enargite-type Cu3PS4, interstitial Li, in the growth limit that most favours this defect by r²SCAN with HSE06 band edges (remark: further charges may be stable) -> midgap formation energy 1.38 eV
o-HfO2 in Pca21, no. 29, complex formed by Ti on the Hf site and a Hf vacancy by DFT (r2SCAN) (remark: Ti_Hf–v_Hf(-4) may not be converged; Ti_Hf–v_Hf can rearrange into a lower defect) -> charge-state transition level (2-/4-) referenced to the VBM 1.10 eV
CaCuP in P63/mmc, no. 194, Cu vacancy, in the growth limit that most favours this defect by r²SCAN with HSE06 band edges -> ΔE_f(q = 0) with the Fermi energy at the VBM -0.06 eV, ΔE_f(q = -1) with the Fermi energy at the VBM -0.05 eV
Sc7GeS5 (100) in Cmcm, no. 63, outermost layer Sc7GeS5, subsurface Sc7GeS5 by DFT (r2SCAN) -> isotropic surface stress f (tensile positive) 0.3 N/m
La3CuSiSe7 in P63, La vacancy by r²SCAN+rVV10 with HSE06 band edges (remark: further charges may be stable) -> zero-phonon line (ZPL) for electron capture at q = -2 1.09 eV, Franck-Condon shift d_FC for capture of an electron by a center of charge -2 0.28 eV, ⟨ħω⟩ (e⁻ capture, initial q = -2) 16 meV, lower limit on the Huang–Rhys factor for electron capture by a center of charge -2 17.5, classical ΔE_b for nonradiative electron capture at charge -2 0.59 eV, emission peak energy for radiative electron capture in charge state -2 0.81 eV
Heusler Rh2MnSn in Fm-3m, (111) surface, ending in Mn over Rh by DFT (r2SCAN) -> work function 3.77 eV
ScCo2CP (100) in Cmcm, no. 63, outermost layer ScCo2CP, subsurface ScCo2CP by DFT (r2SCAN) -> work function 4.39 eV
Zn2SnSe4 in I-4, no. 82, Sn vacancy by hybrid DFT (HSE06) (remark: further charges may be stable) -> charge-state transition level (2+/+) referenced to the VBM 0.76 eV, charge-state transition level (2+/+) under the CBM 1.01 eV, charge-state transition level (+/0) referenced to the VBM 1.11 eV, charge-state transition level (+/0) under the CBM 0.66 eV, charge-state transition level (0/-) referenced to the VBM 1.51 eV, charge-state transition level (0/-) under the CBM 0.26 eV
Cs2WS4 in Pnma, (101) surface, ending in Cs over 2 S and S by r²SCAN+rVV10 -> E_surf 0.28 J/m2
pyrite-type RhSe2 (100), outermost layer Se, subsurface Rh by DFT (r2SCAN) -> isotropic surface stress f (tensile positive) 2.6 N/m
ordered Ga0.75Al0.25N (001) in Pm, no. 6, outermost layer GaN, subsurface AlN, from the bulk band edges by hybrid DFT (HSE06) -> IP 6.35 eV
α-Al2O3 in R-3c, Ga on Al's site next to a vacancy of O by DFT (r2SCAN) -> E_bind for Ga_Al× + V_O•• → (Ga_Al-V_O)•• (positive means attraction) 0.22 eV, E_bind for Ga_Al× + V_O× → (Ga_Al-V_O)× (positive means attraction) 1.37 eV, E_bind for Ga_Al′ + V_O× → (Ga_Al-V_O)′ (positive means attraction) 2.02 eV